Calculated properties

Calculations on a Hf–Ga defect pair (Hf_{Zr}–Ga_{Zr}) in m-zirconia (charge 0, spin 1/2, about C1 symmetry, nucleus: Zr with 7 O at 2.05 to 2.29 Å, 2.29 Å from the atom with the most spin) with r2SCAN on HSE06 geometries (remark: a lower, rearranged state exists) yield an e²qQ/h (⁹¹Zr) of -33.8 MHz and a net spin within the atom's Voronoi cell of -0.013 electrons.

With DD-PBE0 on HSE06 geometries, we obtain for C on O's site next to Ga on Hf's site in HfZrO4 (Pc) (polar orthorhombic phase, Hf and Zr in alternate (001) planes, charge 0, spin 1/2, on the O site with 2 Hf and 1 Zr at a mean 2.11 Å, about C1 symmetry, nucleus: Zr with 7 O at 2.03 to 2.83 Å and 1 C at 2.31 Å, 2.31 Å from the atom with the most spin) (remark: this charge is never the stable one) an e²qQ/h (⁹¹Zr) of 23.5 MHz and a net spin within the atom's Voronoi cell of -0.001 electrons.

With r2SCAN on HSE06 geometries, we obtain for a H–Y defect pair (Hᵢ–Y_{Zr}) in zircon (ZrSiO₄) (charge -1, spin 1/2, about C1 symmetry, nucleus: Zr with 8 O at 2.16 to 2.35 Å and 1 H at 2.55 Å, with the most spin) (remark: not checked against measurements; this charge is never the stable one) an e²qQ/h (⁹¹Zr) of -43.0 MHz.

Calculations on a Zr–Ca defect pair (Zr_{Al}–Ca_{Al}) in alpha-alumina (R3̄c, no. 167) (charge +2, spin 1, about C1 symmetry, nucleus: Zr with 6 O at 2.00 to 2.10 Å, part of the defect, 5.35 Å from the atom with the most spin) with HSE06 yield an e²qQ/h (⁹¹Zr) of -27.6 MHz, a quadrupolar asymmetry parameter ηQ of 0.07 and a net spin within the atom's Voronoi cell of 0.000 electrons.